Calculated properties

- Nb at the Σ3 (111)[1-10] symmetric tilt grain boundary in bcc Mo, substituting for Mo 1.9 Å from the boundary plane, one solute atom per 0.69 nm²: r2SCAN meta-GGA (remark: this method missed its lab check) dopant or impurity segregation energy, bulk Mo substitutional site as zero (negative if trapped) -0.08 eV